First-principles data

* zircon-type ZrSiO$_4$, interstitial As diffusion, path: the lowest for long-range travel along one line, charge +3: hybrid DFT (HSE06) (remark: a rival form or path lies close; not checked against measurements) pressure derivative of the migration barrier, dE_m/dP -0.2 Å³, strain derivative of the migration barrier for biaxial strain in the (001) plane (tensile positive) 37 meV/%, strain derivative of the migration barrier for uniaxial stress along [100] (tensile strain positive) 18 meV/%